DFT results

crystal	symmetry	system	theory	remark	result
SrRh$_{6}$SbAs$_{3}$	P-6m2, no. 187	Sb$_{\mathrm{Rh}}$ (q = 0) (11-fold site), supercell of 33 atoms	GGA-PBEsol	-	density of electronic states g(E) within roughly 0.4 eV on either side of the Fermi level 0.510 states/eV per atom
Sc$_{4}$GeSe$_{3}$	I4/mmm, no. 139	-	N12	-	density of electronic states g(E) within roughly 0.4 eV on either side of the Fermi level 0.441 states/eV per atom
Nb3Mo3CoCu	R3	Ru substituting for Cu, 1 in 4	SOGGA	-	density of electronic states g(E) within roughly 0.4 eV on either side of the Fermi level 1.092 states/eV per atom; spin polarisation in the vicinity of the Fermi level 1.70 %; net spin magnetisation per cell 4.513 μ_B; maximum local spin moment 0.828 μ_B
Ir$_{4}$Ga$_{3}$Al	P4/mmm, no. 123	Al$_{\mathrm{Ga}}$ (q = 0) (site 1 of 2), supercell of 32 atoms	r²SCAN	-	density of electronic states g(E) within roughly 0.4 eV on either side of the Fermi level 0.297 states/eV per atom
TiRh$_{2}$Si	I4/mmm, no. 139	Ti$_{\mathrm{Rh}}$ (q = 0), supercell of 32 atoms	HSE	-	density of electronic states g(E) within roughly 0.4 eV on either side of the Fermi level 0.234 states/eV per atom
WNiIrCo	Ama2	-	HSE	-	density of electronic states g(E) within roughly 0.4 eV on either side of the Fermi level 0.416 states/eV per atom; spin polarisation in the vicinity of the Fermi level 7.86 %; maximum local spin moment 1.947 μ_B
SrPt3	C2/m	Au substituting for Pt (site 2 of 3), 1 in 27	r²SCAN	-	density of electronic states g(E) within roughly 0.4 eV on either side of the Fermi level 0.536 states/eV per atom
Ga$_{2}$In$_{2}$B$_{2}$AsSb$_{5}$	Pmm2, no. 25	-	GGA-PBEsol	-	density of electronic states g(E) within roughly 0.4 eV on either side of the Fermi level 0.069 states/eV per atom; mixing energy relative to Ga$_{2}$B$_{4}$AsSb$_{5}$ and Ga$_{2}$In$_{4}$AsSb$_{5}$ in the Pmm2 structure 45.64 meV per atom
ScTi$_{2}$InC	P4/mmm, no. 123	V$_{\mathrm{In}}$ (q = 0), supercell of 30 atoms	r²SCAN+SOC	-	density of electronic states g(E) within roughly 0.4 eV on either side of the Fermi level 0.790 states/eV per atom
LaScPd$_{6}$	P4/mmm, no. 123	Sc$_{\mathrm{Pd}}$ (q = 0) (next to 8 Pd and 4 Sc), supercell of 32 atoms	GGA-PBEsol	-	density of electronic states g(E) within roughly 0.4 eV on either side of the Fermi level 0.231 states/eV per atom
Pt$_{4}$CuSe$_{8}$	R-3m, no. 166	-	HSE	-	density of electronic states g(E) within roughly 0.4 eV on either side of the Fermi level 0.165 states/eV per atom
Au$_{6}$AgSn	P-6m2, no. 187	H$_{\mathrm{i}}$ (q = 0), supercell of 24 atoms	HSE	-	density of electronic states g(E) within roughly 0.4 eV on either side of the Fermi level 0.235 states/eV per atom
Sr$_{8}$Sb$_{5}$S	I-4, no. 82	V$_{\mathrm{Sb}}$ (q = 0) (site 1 of 2), supercell of 28 atoms	HSE	doubtful: the average over energy may be far from the value at the Fermi level itself, and can even change the other way	density of electronic states g(E) within roughly 0.4 eV on either side of the Fermi level 0.100 states/eV per atom
TaW$_{6}$Al	P4/mmm, no. 123	Ge$_{\mathrm{Al}}$, 1 of 4 replaced	r²SCAN	-	density of electronic states g(E) within roughly 0.4 eV on either side of the Fermi level 0.643 states/eV per atom
La$_{3}$AlO	Cmcm, no. 63	-	HSE12s	-	density of electronic states g(E) within roughly 0.4 eV on either side of the Fermi level 0.710 states/eV per atom
Y2Rh3PdGa4	C222	-	optB88-vdW	-	density of electronic states g(E) within roughly 0.4 eV on either side of the Fermi level 0.573 states/eV per atom